DFT results

[PBEsol] Pd5Ag3 (space group Amm2): D(E) averaged from about 0.4 eV below to about 0.4 eV above E_F = 0.913 states/eV per atom
[PBEsol] Ti2InN (space group R3m), C substituting for N, 1 in 7 (remark: doubtful: the average over energy may be far from the value at the Fermi level itself, and can even change the other way): D(E) averaged from about 0.4 eV below to about 0.4 eV above E_F = 0.519 states/eV per atom
[r²SCAN] Y3InO (space group Pm-3m): D(E) averaged from about 0.4 eV below to about 0.4 eV above E_F = 0.619 states/eV per atom
[r2SCAN+SOC] Sc8Te (space group P-62m): D(E) averaged from about 0.4 eV below to about 0.4 eV above E_F = 1.036 states/eV per atom
[PBEsol] Ru4IrNiAl4 (space group P4mm): D(E) averaged from about 0.4 eV below to about 0.4 eV above E_F = 0.823 states/eV per atom
[PBEsol] Ti2PBi (space group P63/mmc), neutral P-on-Bi antisite, 32-atom cell: D(E) averaged from about 0.4 eV below to about 0.4 eV above E_F = 0.572 states/eV per atom
[r2SCAN+SOC] CaMg14Hf (space group P-6m2), neutral Mg vacancy (next to 2 Hf and 10 Mg), 32-atom cell: D(E) averaged from about 0.4 eV below to about 0.4 eV above E_F = 0.537 states/eV per atom
[BLYP] RuCoGaSi (space group F-43m), neutral Ga_Co, supercell of 32 atoms: D(E) averaged from about 0.4 eV below to about 0.4 eV above E_F = 0.511 states/eV per atom
[SOGGA] La2Ru3RhSi2P2 (space group C2): D(E) averaged from about 0.4 eV below to about 0.4 eV above E_F = 0.438 states/eV per atom, excess enthalpy over a mechanical mixture of I4mm LaRu2SiP and I4mm LaRh2SiP = -5.039 meV per atom
[r2SCAN+SOC] TaVMo6 (space group P4/mmm): D(E) averaged from about 0.4 eV below to about 0.4 eV above E_F = 0.496 states/eV per atom
[MVS] CaZrIr2 (space group P4/mmm), neutral Zr_Ir, supercell of 32 atoms: D(E) averaged from about 0.4 eV below to about 0.4 eV above E_F = 0.431 states/eV per atom
[r2SCAN-L] LiIr2AgO6 (space group R3): D(E) averaged from about 0.4 eV below to about 0.4 eV above E_F = 0.674 states/eV per atom
[r²SCAN] Au2Cu3 (space group R-3m), neutral Au vacancy, 35-atom cell: D(E) averaged from about 0.4 eV below to about 0.4 eV above E_F = 0.272 states/eV per atom
[r²SCAN] WCrMn4 (space group F-43m), Ni_Cr, 1 in every 4 substituted: D(E) averaged from about 0.4 eV below to about 0.4 eV above E_F = 1.172 states/eV per atom
[PBEsol] VWRh6 (space group P-6m2), Nb_V, 1 in every 6 substituted: D(E) averaged from about 0.4 eV below to about 0.4 eV above E_F = 0.676 states/eV per atom
[LDA] Ti3FeAl3Si2 (space group P-62m): D(E) averaged from about 0.4 eV below to about 0.4 eV above E_F = 0.753 states/eV per atom